Simulation summary

Crystal; Case; Functional; Remark; Energy of the transition state less that on the clean surface, both relative to the gas [eV]
the reaction Ru(dmbd)(CO)3* → Ru(CO)3* + dmbd* on Al-terminated RuAl(100) precovered with 14.9 Al per nm²; 1.61 nm² cell, dmbd: 2,3-dimethylbutadiene; rev-vdW-DF2; "this method missed its lab check on clean surfaces' barriers; the barrier may be far too high, as the path may not begin at the reactant's lowest pose; the layer is metastable; only an estimate, as no saddle converged; the clean surface's value is doubtful; further bonds break past the saddle; it binds differently on the clean surface"; 0.13
reaction Mo(N(CH3)2)4* → Mo(CH3NCH2)(N(CH3)2)3* + H* on Si-terminated tetragonal MoSi2(112) precovered with 4.8 CH3 per nm²; 1.65 nm² surface supercell; rev-vdW-DF2; "this method missed its lab check on clean surfaces' barriers; the barrier may be too high, as the path starts above the reactants' lowest state; the clean surface was searched harder than the layer; it binds differently on the clean surface"; 3.16